{"formula": "ReW", "sg": "Pm-3m", "case": "pressurized to 16 GPa", "xc": "DFT (r2SCAN)", "V/N [Å^3/atom]": 14.7}
{"formula": "W2Nb2S7Se", "sg": "P3m1", "xc": "PBE+D3(BJ)", "density of states within about 0.4 eV of the Fermi energy [states/eV per atom]": 0.359}
{"formula": "CrSeTe", "sg": "P3m1", "case": "strained +1.5% in shear between [0001] and [11-20]", "xc": "optB88-vdW", "density of states within about 0.2 eV of the Fermi energy [states/eV per atom]": 0.531, "mean magnitude of the group velocity on the Fermi surface [10⁵ m/s]": 4.353, "spin polarization near EF [%]": 48.59, "maximum spin magnetic moment on a single atom [μB]": 2.894, "strain energy [meV atom⁻¹]": 0.217, "τ_shear [GPa]": 0.209}
{"formula": "TiMoTe4", "sg": "P-3m1", "case": "cell parameters taken from HfTiTe4", "xc": "DFT (r2SCAN)", "density of states within about 0.2 eV of the Fermi energy [states/eV per atom]": 0.507}